1. fcc Cu: WC average DOS within approximately ±0.4 eV of the Fermi level 0.269 states/eV per atom
2. Mg$_{2}$Zn$_{2}$S$_{3}$Se (No. 6): HSE06 unit cell dimension a 6.467 Å, cell length b 3.977 Å, c 6.889 Å
3. Zn$_{2}$In$_{3}$ (100) (No. 127), slab thickness = 10.8 Å: LDA calculated energy band gap 0.00 eV
4. Ca$_{3}$MnN$_{3}$ (No. 63), nitrogen-site carbon (5-fold site), site fraction 1/12: HSE06 unit cell dimension a 8.380 Å, cell length b 10.24 Å, c 5.008 Å, mean nearest-neighbor distance d$_{NN}$ of the dopant site 1.689 Å, relative change in volume per atom 0.709 %
5. In$_{2}$AlGa$_{2}$As$_{4}$Bi (No. 20): HSEsol calculated energy band gap 0.17 eV
6. MgPt$_{2}$Zn$_{2}$Ga$_{2}$ (11$\bar{2}$0) (No. 166), slab thickness = 4.3 Å: HSE06 calculated energy band gap 0.00 eV
7. TiIr$_{3}$ (No. 194): HSE06 average DOS within approximately ±0.2 eV of the Fermi level 0.560 states/eV per atom
8. LaBiO4, (001) film, about 10 Å thick (on the ordered crystal's own axes), with Se for the outermost O: HSE06 calculated minimum direct energy gap 0.942 eV
9. K$_{2}$Mo$_{3}$As$_{3}$ (No. 187), molybdenum-site tungsten (site 2 of 2), site fraction 1/12: optB86b-vdW (remark: doubtful: it includes the strain energy of another functional's geometry) substitution energy 0.34 eV
10. Zn$_{2}$SiGeP$_{4}$ (No. 82): HSE12s compression modulus 89 GPa
11. MnCo4 (I4/m): HSE06 (remark: doubtful: it includes the strain energy of another functional's geometry) formation energy from the elements -0.14 eV/atom
12. rhombohedral InSe, free-standing 2D crystal, 1-layer slab: SCAN+rVV10 electron band mass 0.19 m_e
13. K$_{2}$CuSb (No. 63), antimony-site tin, site fraction 1/8: HISS calculated largest energy gap near the Fermi level 0.822 eV, calculated highest occupied to lowest unoccupied eigenvalue gap 0.000 eV, net spin magnetic moment per cell 1 Bohr magnetons, maximum spin magnetic moment on a single atom 0.182 Bohr magnetons
14. Ga$_{3}$S$_{4}$ (No. 141), gallium-site cadmium (4-fold site), site fraction 1/12: r2SCAN average DOS within approximately ±0.4 eV of the Fermi level 0.227 states/eV per atom
15. Ti$_{3}$Ru (110) (No. 123), slab thickness = 6.4 Å: WC WF 3.75 eV
16. YScIn$_{4}$N$_{6}$ (No. 12): PBEsol v$_{L}$ (polycrystal) 6.504 km s⁻¹, polycrystalline transverse sound velocity 3.677 km s⁻¹, Debye characteristic temperature from elastic data 522.5 K